Al$_{2}$InGa$_{5}$As$_{7}$Sb (Pm) / SCAN+rVV10 (remark: doubtful: it includes the strain energy of another functional's geometry) / energy of mixing ΔE$_{mix}$ (reference states: In$_{3}$Ga$_{5}$As$_{7}$Sb and Al$_{3}$Ga$_{5}$As$_{7}$Sb, both in space group Pm) 4.430 meV/atom